compound; system; functional; remark; log10 of the reactive sticking probability at 300 °C, assuming no blocking by the layer
reaction MoH2(EtCp)2* → MoH(EtCp)2* + H* on Mo(110) precovered with 9.1 O per nm²; slab cell with a surface area of 1.75 nm²; harmonic transition-state theory on rev-vdW-DF2; "this method missed its lab check on clean surfaces' barriers; may be too fast, as any rise to the separated fragments isn't counted"; 0.0